{"formula": "Tl2UCl4F2", "sg": "No. 12", "xc": "HSE", "calculated lowest direct bandgap [eV]": 3.64}
{"formula": "Ba3PuZr2O9", "sg": "No. 164", "xc": "r2SCAN+U", "Zr–O nearest-neighbor distance [Å]": 2.09, "Pu–O nearest-neighbor distance [Å]": 2.21, "Ba–O nearest-neighbor distance [Å]": 2.98}
{"formula": "La3Zn3Ga8", "sg": "No. 12", "xc": "r²SCAN", "occupation n_4s per Ga atom": 1.1, "occupied Ga 4s band centre relative to EF [eV]": -6.26, "occupation n_4p per Ga atom": 2.2, "occupied Ga 4p band centre relative to EF [eV]": -3.02}
{"formula": "CsCrCl3 (cesium chromium trichloride)", "sg": "No. 15", "xc": "r2SCAN+U+rVV10", "occupation n_5p per Cs atom": 6.0, "occupied Cs 5p band center relative to the valence band maximum [eV]": -8.13, "occupation n_3d per Cr atom": 4.6, "occupied Cr 3d band center relative to the valence band maximum [eV]": -2.06, "occupation n_3p per Cl atom": 5.6, "occupied Cl 3p band center relative to the valence band maximum [eV]": -3.71}
{"formula": "CsY2InS4", "sg": "No. 187", "xc": "r2SCAN+rVV10 shifted to the HSE06 gap", "static refractive index n(0)": 2.44, "high-frequency dielectric constant ε∞": 5.95, "refractive index at 589 nm": 2.62, "long-wavelength birefringence": 0.024, "refractive-index anisotropy at 589 nm": 0.030, "direct optical absorption onset E_onset at 1 μm⁻¹ [eV]": 2.89}
{"formula": "K3In2P3", "sg": "Cmcm", "xc": "r2SCAN+rVV10", "B/G": 2.41, "longitudinal sound velocity vL [km s⁻¹]": 3.67, "speed of sound (transverse waves) [km s⁻¹]": 1.90, "average speed of sound [km s⁻¹]": 2.13, "θD [K]": 205, "theoretical minimum κL [W/mK]": 0.44}
{"formula": "MgZr4Ag", "sg": "P4/mmm", "xc": "r²SCAN", "electric field gradient Vzz at Mg [×10²¹ V/m²]": -1.20, "EFG asymmetry parameter η at the Mg site": 0.00, "Mg quadrupolar coupling constant CQ (absolute value) [MHz]": 5.78, "frequency of the uppermost Mg NQR line [MHz]": 1.73, "electric field gradient Vzz at Ag [×10²¹ V/m²]": -4.62, "EFG asymmetry parameter η at the Ag site": 0.00}
{"formula": "TiMo11", "sg": "Cmmm", "xc": "r²SCAN", "stiffness coefficient c44 [GPa]": 96.2, "stiffness coefficient c55 [GPa]": 93.6, "stiffness coefficient c66 [GPa]": 156}
{"formula": "Rb3VO(CO3)(O2)2", "sg": "No. 8", "xc": "r²SCAN", "E_hull [meV per atom]": 51, "cohesive energy Ec [eV per atom]": 4.67, "density [g cm⁻³]": 3.45}
{"formula": "CuMnCl5", "sg": "C2/c", "xc": "r2SCAN+U+rVV10", "mean atomic volume [Å³/atom]": 22.6}
{"formula": "Zr2Mn3Si4", "sg": "No. 14", "xc": "r²SCAN", "normalized volume derivative of the magnetic moment, (V/M)(dM/dV)": 1.44, "hydrostatic bulk modulus [GPa]": 119}
{"formula": "FrGd2CuS4", "sg": "No. 63", "xc": "r2SCAN+rVV10", "magnetic moment [μB per atom]": 0.00}
{"formula": "YRuF6", "sg": "C2/m", "xc": "r²SCAN", "density [g cm⁻³]": 3.78}
{"formula": "ordered La3SiTe1.5S0.5", "sg": "No. 12", "xc": "r2SCAN+rVV10", "La–Si nearest-neighbor distance [Å]": 2.97, "La–S nearest-neighbor distance [Å]": 3.04, "La–Te nearest-neighbor distance [Å]": 3.27}
{"formula": "Ti5Rh4Zn", "sg": "P4/mmm", "xc": "r²SCAN", "remark": "elastically unstable", "density [g cm⁻³]": 8.02}
{"formula": "MnSn2SbS5", "sg": "No. 36", "xc": "r2SCAN+rVV10", "mean atomic volume [Å³/atom]": 23.6}